Within DFT-PBEsol, a (0001) film of ScCd3 (~10 Å thick, outermost Cd replaced by Ag) is found to have an average distance from each atom to its closest neighbor of 2.863 Å, a vertical height h between the lowest and highest atoms of 7.033 Å and a distance from a substituent to the closest unsubstituted atom of the slab of 2.809 Å.

a GaNbO4(010) slab [Cmmm] (d_slab = 13.4 Å) was studied in DFT-PBEsol, where its average distance from each atom to its closest neighbor equals 1.941 Å, its z_max − z_min of the slab's atomic positions equals 12.73 Å and its shortest interatomic contact equals 1.905 Å.

Within DFT-PBEsol, a SrSnP(100) slab [P4/nmm] (d_slab = 4.3 Å) is found to have an average distance from each atom to its closest neighbor of 2.587 Å, a z_max − z_min of the slab's atomic positions of 2.067 Å and a shortest interatomic contact of 2.437 Å.

Within DFT-PBEsol, an ordered Cd0.5Zn0.5Te(110) slab [I-42d] (d_slab = 6.7 Å) is found to have an average distance from each atom to its closest neighbor of 2.631 Å, a z_max − z_min of the slab's atomic positions of 5.010 Å and a shortest interatomic contact of 2.567 Å.

a Ti2Ag(001) slab [I4/mmm] (d_slab = 12.1 Å) was studied in DFT-PBE, where its average distance from each atom to its closest neighbor equals 2.857 Å, its z_max − z_min of the slab's atomic positions equals 10.02 Å and its shortest interatomic contact equals 2.792 Å.

a cristobalite-type GeO2(001) slab [P41212] (d_slab = 9.1 Å) was studied in DFT-PBE, where its average distance from each atom to its closest neighbor equals 1.735 Å, its z_max − z_min of the slab's atomic positions equals 8.686 Å and its shortest interatomic contact equals 1.639 Å.

The (100) surface of Cu2Sb-type MnAlGe [P4/nmm] (5.8 Å film) was studied in DFT-PBEsol, where its average distance from each atom to its closest neighbor equals 2.483 Å, its z_max − z_min of the slab's atomic positions equals 4.142 Å and its shortest interatomic contact equals 2.439 Å.

Within DFT-PBE, a wurtzite CuCl(10-10) slab (d_slab = 6.6 Å) is found to have an average distance from each atom to its closest neighbor of 2.270 Å, a z_max − z_min of the slab's atomic positions of 3.859 Å and a shortest interatomic contact of 2.225 Å.

Within DFT-PBEsol, an orthorhombic perovskite SrRuO3(001) slab (d_slab = 11.1 Å) is found to have an average distance from each atom to its closest neighbor of 2.036 Å, a z_max − z_min of the slab's atomic positions of 10.32 Å and a shortest interatomic contact of 1.849 Å.

Within DFT-PBEsol, a Ga2AsN(010) slab [Cm] (d_slab = 16.0 Å) is found to have an average distance from each atom to its closest neighbor of 2.060 Å, a z_max − z_min of the slab's atomic positions of 15.53 Å and a shortest interatomic contact of 1.854 Å.

Within DFT-PBE, a Sc2InN3(001) slab [Immm] (d_slab = 4.8 Å) is found to have an average distance from each atom to its closest neighbor of 2.250 Å, a z_max − z_min of the slab's atomic positions of 3.282 Å and a shortest interatomic contact of 2.204 Å.

Within PBE+D3(BJ), a sheet of ordered In0.5Ga0.5Se [Cm] (layer number N = 1) is found to have an average distance from each atom to its closest neighbor of 2.516 Å, a vertical height h between the lowest and highest atoms of 5.121 Å and an a-axis lattice constant of 6.738 Å.